Computed values

formula, case, theory, remark, result
Mo(111) with adsorbed CHCHCHCC, -, optB88-vdW//rev-vdW-DF2, the same calculation in rev-vdW-DF2 missed its lab check, formation energy referenced to gas-phase CH₄ and H₂ 3.86 eV
gas-phase dissociative ionization e⁻ + 2-C4F6 → CF3CC + CF3⁺ + 2 e⁻, parent molecule: hexafluoro-2-butyne, ωB97M-V//ωB97X-D3(BJ), -, thermochemical onset at 0 K 14.42 eV